Zr3TcHg2 (space group P4/mmm) by r²SCAN → Zr-4d N(EF) per eV per Zr atom 1.01, Tc-4d N(EF) per eV per Tc atom 0.28, Hg-5d N(EF) per eV per Hg atom 0.047
Ba2BiGaO6 (space group R-3m) by r²SCAN → splitting of the top two valence bands 0.02 eV
C12H14CdCl4N2 (space group P21/c, no. 14) by HSE → theoretical smallest valence-to-conduction band separation at the same k-point 4.33 eV, theoretical band gap including spin-orbit coupling 4.32 eV
BaCdBe2Cl8 (space group R-3) by r²SCAN → splitting of the top two valence bands 0.00 eV
CaCuF4 (space group Cmc21, no. 36) by r2SCAN+U → ΔE_hull 90 meV/atom, mass per unit volume 3.87 g/cm3
KUPuBr6 (space group P-31c, no. 163) by r2SCAN+U → ΔE_hull 37 meV/atom, mass per unit volume 4.65 g/cm3
CrV6Sb3O24 (space group R3, no. 146) by r2SCAN+U → mean Cr Bader volume 7.5 Å^3, mean V Bader volume 7.6 Å^3, mean Sb Bader volume 8.7 Å^3, mean O Bader volume 16.9 Å^3
MgPd3Au (space group C2/c) by r²SCAN → principal EFG component Vzz at the Mg site -0.27 ×10²¹ V/m², ηQ(Mg) 0.28, Mg quadrupolar coupling magnitude 1.32 MHz, highest Mg NQR frequency 0.390 MHz
TaCoSi (space group Pnma) by r²SCAN → absorption cross section per particle volume (C_abs/V) for a small sphere immersed in water, 400 to 700 nm 12 μm²/μm³, absorption cross section per particle volume (C_abs/V) for a small sphere immersed in water, 700 to 1350 nm 3.4 μm²/μm³
Ba3Fe2ZrO8 (space group P-3m1, no. 164) by r2SCAN+U → average electron effective mass 5.80 m0
O1-nickel dioxide by r2SCAN+U+rVV10 → principal EFG component Vzz at the Ni site -2.05 ×10²¹ V/m², ηQ(Ni) 0.00, Ni quadrupolar coupling magnitude 8.02 MHz, highest Ni NQR frequency 4.01 MHz, principal EFG component Vzz at the O site -4.03 ×10²¹ V/m², ηQ(O) 0.00
(H3O)FeMo2O8·2H2O (space group P1) by r2SCAN+U+rVV10 → theoretical smallest valence-to-conduction band separation at the same k-point 2.90 eV